First-principles data

[PBEsol on r2SCAN+rVV10 geometries] perovskite BaZrO3 with 1 Y and 1 Ta both substituting for Zr per 8 formula units, most stable configuration found, fully relaxed, P4/m symmetry, pseudocubic a ≤ b ≤ c (remark: not checked against measurements): mean Born dynamical charge of tantalum in the a direction = 7.25 e, ⟨Z*bb⟩ of Ta = 7.25 e, average Born effective charge of Ta along the c axis = 6.73 e, mean Born dynamical charge of yttrium in the a direction = 4.62 e, ⟨Z*bb⟩ of Y = 4.62 e, average Born effective charge of Y along the c axis = 4.55 e